We ran r2SCAN on an O_{N} center in orthorhombic SnZr3N in Cmcm (sublattice concentration 1/6) and found that its unit cell dimension a is 3.498 Å, its b lattice parameter is 11.70 Å, its c-axis lattice parameter is 8.964 Å, its average nearest-neighbor distance at the 6-coordinate dopant site is 2.323 Å and its volume change per atom is -0.193 %. We ran r2SCAN on a P_{O} center (site 4 of 6) in triclinic MnCrIn2O6 in P1 (sublattice concentration 1/18) and found that its unit cell dimension a is 5.224 Å, its b lattice parameter is 5.362 Å, its c-axis lattice parameter is 5.406 Å, its average nearest-neighbor distance at the 4-coordinate dopant site is 2.390 Å and its volume change per atom is 3.369 %. When a Sb_{Ga} center in SC16 GaAs (sublattice concentration 1/32) is calculated with r2SCAN, the unit cell dimension a is 6.984 Å, the average nearest-neighbor distance at the 4-coordinate dopant site is 2.715 Å and the volume change per atom is 0.931 %. When triclinic Sb2VO5 in P-1 is calculated with PBEsol, the unit cell dimension a is 4.825 Å, the b lattice parameter is 5.377 Å and the c-axis lattice parameter is 9.139 Å.